| crystal | space group | theory | result |
|---|---|---|---|
| C₅PbSi₄ | #44 | GFN1-xTB (tight binding) | me* 0.37 m_0 |
| NbTa₃W₂ | #35 | MACE-MPA-0 (machine-learned potential) | B0 236 GPa |
| AgCuAl3 | I4mm | mBEEF | D(E) averaged from about 0.2 eV below to about 0.2 eV above EF 0.331 states/eV per atom |
| AuH₃Rb | #139 | BLYP | formation energy from the elements -0.23 eV atom⁻¹ |